EI fragmentation RhF2(NH2) + e⁻ → [NH2]⁺ + RhF2 + 2e⁻ (gas phase)
functional: PBE0-D3(BJ)//ωB97X-D3(BJ)
remark: not checked against measurements; a ground state's spin is unsure
thermodynamic threshold (T = 0 K): 12.98 eV

gaseous SeEt2, name: diethylselenium
functional: PBE0-D3(BJ)//ωB97X-D3(BJ)
remark: not checked against measurements
adiabatic ionization energy: 7.89 eV